According to r2SCAN + Boltzmann transport with a constant mean free path, Ta2B (I4/mcm) (r2SCAN structure) (remark: not checked against measurements; the lattice has imaginary phonons at 295 K in one or more functionals) has a transverse orbital magnetoresistance Δρ/ρ (averaged over three axes, with field times mean free path at 100 T nm) of 1.1 %, a transverse orbital magnetoresistance Δρ/ρ (averaged over three axes, with field times mean free path at 1000 T nm) of 30 %, a longitudinal orbital magnetoresistance Δρ/ρ (averaged over three axes, with field times mean free path at 100 T nm) of 0.86 % and a longitudinal orbital magnetoresistance Δρ/ρ (averaged over three axes, with field times mean free path at 1000 T nm) of 23 %. At the transition-state theory on optB88-vdW//r2SCAN+rVV10 level, the reaction O-H* + ZrCp(NMe2)3 → O-Zr(C5H5)(NMe2)2* + HNMe2 (ZrCp(NMe2)3 = (cyclopentadienyl)tris(dimethylamido)zirconium) on amorphous HfO2 with 6.7 OH per nm² (1.19 nm² cell, gas at 10 Pa) (remark: r2SCAN+rVV10 missed its lab check on sticking probabilities; an upper limit; no saddle was found; one patch of a glass that a learned potential made) shows a log10 of the reaction probability per collision (250 °C) of 0.0. At the r2SCAN level, a Zn atom (bonded to 4 O; 3.89 Å from the defect) at an O vacancy holding two H (charge 0; as two H on metals; the missing O was bonded to 2 Ga and 1 Zn; nearest metals Ga at 1.7 Å, Ga at 1.9 Å, Zn at 2.0 Å, Zn at 3.8 Å and In at 3.9 Å) in InGaZnO₄ (amorphous) (remark: such values missed their lab check; a learned potential made the glass) shows a quadrupole coupling C_Q of ⁶⁷Zn of 16.8 MHz and a field-gradient asymmetry η of 0.88. At the LAK on r2SCAN geometries level, a Zn atom (bonded to 4 O and 1 H; to 4 O without the defect; 1.74 Å from the defect) at interstitial H (charge -1; as H on metal; nearest metals Zn at 1.7 Å, Zn at 1.7 Å, In at 2.7 Å, In at 3.2 Å and Zn at 3.4 Å) in amorphous oxide with a metal composition of In:Ga:Zn = 2:1:2 (remark: such values missed their lab check; a learned potential made the glass; usually not the lowest form at this charge) shows a quadrupole coupling C_Q of ⁶⁷Zn of 17.7 MHz. According to PW6B95-D3(BJ)//ωB97X-D3(BJ), the gas-phase abstraction B(CH3)3 + H → B(CH2)(CH3)2 + H2 (remark: the same calculation in ωB97M-V missed its lab check on activation energies) has an activation enthalpy at 298 K (from separated reactants, doublet path) of 14.9 kJ/mol. According to PBEsol, Pca2₁ Hf₀.₅Zr₀.₅O₂ with 3.12% Ca on cation sites, compensated by vacancies on 1.56% of O sites ((111) film at -2% biaxial strain, one quasi-random Zr16Hf15CaO63 cell, uniform polarization reversal through the tetragonal structure) (remark: not checked against measurements; the tetragonal structure is distorted) has a switching barrier of 45.8 meV per formula unit, an energy of the reversed state relative to the start, with the dopants left in place of 22.8 meV per formula unit and a spontaneous polarization (half the charge switched along c) of 52.5 μC/cm². According to HSE06-D3(BJ)//r2SCAN+rVV10, the etch step (*O)SiF3 + CHF3(g) → *OCHF2 + SiF4(g) (CHF3 breaking the last Si-O back bond; once the site has reacted with 2 HF) on α-cristobalite SiO₂(101) slab terminated with F at an areal density of 4.9 nm⁻² (1.63 nm² cell) (remark: not checked against measurements) has an adsorption energy before reaction (negative if bound) of -0.15 eV, a reaction energy (from the separated reactants to the separated products) of 0.05 eV, a reaction energy (from the separated reactants to the adsorbed products, before desorption) of -0.16 eV and a desorption energy of the gaseous product of 0.20 eV. According to CCSD(T)//ωB97X-D3(BJ), the gas-phase ion-pair formation e⁻ + SiH(OMe) → SiH⁻ + OCH3⁺ (rearranged) + e⁻ (remark: not checked against measurements) has a thermochemical threshold energy at 0 K of 10.57 eV. At the HSE06 level, Cr_Si in Si (silicon) (net spin 2 μB at charge 0 and 3 μB at charge -1) (remark: may be a broken-symmetry spin state; such values missed their lab check) shows a relaxation energy (charge 0, from the geometry of charge -1) of 0.16 eV, a Huang Rhys factor (charge 0, from the geometry of charge -1) of 10, an effective phonon energy (charge 0, along the 0/-1 configuration coordinate) of 16 meV, a relaxation energy (charge -1, from the geometry of charge 0) of 0.14 eV, a Huang Rhys factor (charge -1, from the geometry of charge 0) of 9.6 and an effective phonon energy (charge -1, along the 0/-1 configuration coordinate) of 15 meV. According to ωB97M-V//ωB97X-D3(BJ), the gas-phase dissociation GaMe2(vinyl)⁺ → GaMe(vinyl)⁺ + CH3 (remark: not checked against measurements) has a dissociation energy at 0 K of 0.56 eV. At the HSE06 level, F on O's site next to a vacancy of O in rutile GeO2 (P42/mnm) (in its lowest form at each charge) (remark: the pair may not be bound; not checked against measurements) shows a lowest principal value of the elastic dipole (positive if it expands the crystal) (charge +3, Fermi level at the valence band top) of -7.5 eV, a middle principal value of the elastic dipole (positive if it expands the crystal) (charge +3, Fermi level at the valence band top) of 11.1 eV and a highest principal value of the elastic dipole (positive if it expands the crystal) (charge +3, Fermi level at the valence band top) of 27.1 eV. According to ωB97X-D3(BJ), gaseous SnMe3(OCH2CF3)⁺ (doublet, cation of: trimethyl(2,2,2-trifluoroethoxo)tin) has a largest C-Sn-O angle of 114 degrees. According to r2SCAN ΔSCF on r2SCAN+rVV10 geometries, a Si atom (in C6H18N3Si; bonded to 3 N, and to 2 Rh of the surface) of reacted SiH(NMe2)3 (split into C6H18N3Si (on Rh) and H (on Rh)) on bare Rh(111) (coverage 1.01 per nm²) (remark: not checked against measurements; other products may be lower) has a core-level Si 2p3/2 binding-energy shift (relative to Si bonded to H and 3 N in gaseous SiH(NMe2)3, after adding the adsorbate-free surface's work function) of -0.25 eV, an initial-state part of the Si 2p3/2 shift (relative to Si bonded to H and 3 N in gaseous SiH(NMe2)3, after adding the adsorbate-free surface's work function) of 2.37 eV and a final-state (screening) part of the Si 2p3/2 shift (relative to Si bonded to H and 3 N in gaseous SiH(NMe2)3, after adding the adsorbate-free surface's work function) of -2.62 eV. At the r2SCAN with HSE06 band edges level, Siᵢ in anosovite-type tantalum(V) nitride (with the pure elements as reservoirs) (remark: a lower state may be missing; not checked against measurements) shows a formation energy with Fermi level in mid gap of -1.50 eV and a most stable charge with Fermi level in mid gap of 4 e. According to r2SCAN-D4//ωB97X-D3(BJ), the gas-phase dissociative electron attachment e⁻ + Ge(OH)(dmap) → Ge(OH) + dmap⁻ (dmap: 1-dimethylamino-2-propoxo) (remark: not checked against measurements) has a thermochemical threshold energy at 0 K of 2.57 eV. According to a collision-limit estimate on ωB97M-V//PBE0-D3(BJ), the gas-phase reaction [InMe2Br]2 → 2 InMe2Br (remark: not checked against measurements) has a log10 of an upper bound on the high-pressure rate constant in s⁻¹ (200 °C) of 5.3, a log10 of an upper bound on the high-pressure rate constant in s⁻¹ (300 °C) of 7.7 and a log10 of an upper bound on the high-pressure rate constant in s⁻¹ (400 °C) of 9.4. At the r2SCAN with a full core hole level, an O atom (neighbours Ga at 1.85 Å (which has 4 O), Zn at 1.91 Å (4 O), In at 2.14 Å (5 O)) in amorphous oxide with a metal composition of In:Ga:Zn = 4:2:3 (defect-free, quenched sample 3, 1 eV broadening, energy scale calibrated to ZnO's measured peak) (remark: not checked against measurements; a learned potential made the glass) shows a peak cross-section of the O K-edge absorption (1st of 3 peaks) of 0.97 Mb, a peak cross-section of the O K-edge absorption (2nd of 3 peaks) of 0.79 Mb and a peak cross-section of the O K-edge absorption (3rd of 3 peaks) of 0.61 Mb. At the B3LYP-D4/C-PCM level, Si-Br bond cleavage in Si(SiH₃)₃-Br (cluster model of halogen-etched Si) by aqueous OH⁻ (3 further explicit waters, etchant at 1 mol/L, direct path with no adduct) (remark: this method missed its lab check; rough, as its top isn't a saddle) shows a Gibbs energy rise at 25 °C (between the two points that set ωB97M-V's barrier) of 46.1 kJ/mol. According to r2SCAN+rVV10, a freestanding (111)-oriented monoclinic ZrO₂ (P21/c) thin film with a thickness of 5 cation layers (at -1.5% biaxial strain, bare) (remark: not checked against measurements) has an in-plane stress along the cell's 7.22 Å edge (of the equally strained bulk crystal, positive if tensile) of -5.99 GPa, an in-plane stress perpendicular to the cell's 7.22 Å edge (of the equally strained bulk crystal, positive if tensile) of -3.68 GPa, an in-plane shear stress magnitude along the cell's 7.22 Å edge (of the equally strained bulk crystal) of 1.04 GPa, a surface stress along the cell's 7.22 Å edge (positive if tensile) of 4.61 N/m, a surface stress perpendicular to the cell's 7.22 Å edge (positive if tensile) of 1.32 N/m and a magnitude of the shear surface stress along the cell's 7.22 Å edge of 1.70 N/m. At the PBEsol + defect scattering theory level, B_Si in TiSi₂ (titanium disilicide) (No. 63) (the 4c Si site whose nearest neighbor is Si at 2.38 Å) (remark: not checked against measurements) shows a residual resistivity in the dilute limit (averaged over directions) of 3.54 μΩ cm per at.%. At the r2SCAN+rVV10//rev-vdW-DF2 level, the reaction MoF* → Mo* + F* on Mo/N-terminated β-Mo2N(001) (remark: this method puts whole depositions too far uphill) shows a reaction energy (each species adsorbed separately) of 0.77 eV. According to r2SCAN, an O atom (bonded to 3 In and 1 Zn; 3.31 Å from the defect) at an O vacancy holding one H (charge -1; as H on metal; the missing O was bonded to 3 In and 1 Zn; nearest metals Zn at 1.8 Å, In at 2.2 Å, In at 2.7 Å, In at 2.8 Å and In at 3.4 Å) in amorphous In-Ga-Zn oxide (In:Ga:Zn = 2:1:1) (remark: such values missed their lab check; a learned potential made the glass; it may ionize in a larger cell; metals trap two of the electrons, and in HSE06 such forms are almost never as stable as charge +1; the sign means little, as η is near 1) has a quadrupole coupling C_Q of ¹⁷O of -3.12 MHz and a field-gradient asymmetry η of 0.98. At the CCSD(T)//ωB97X-D3(BJ) level, HfCl(NH₂)⁻ formation by electron attachment to gas-phase HfCl₂(NH₂) with loss of a neutral chlorine atom (remark: not checked against measurements) shows a thermochemical threshold energy at 0 K of 4.39 eV. According to r2SCAN, gadolinium-doped Hf₀.₅Zr₀.₅O₂, monoclinic P21/c polymorph, 12.5% cation-site substitution, 3.12% of O sites vacant as compensation (stress-free, one quasi-random Hf14Zr14Gd4O62 cell) has a mean static permittivity (at fixed strain) of 18.9, a lowest principal static permittivity (at fixed strain) of 16.2, a middle principal static permittivity (at fixed strain) of 19.4 and a highest principal static permittivity (at fixed strain) of 21.0.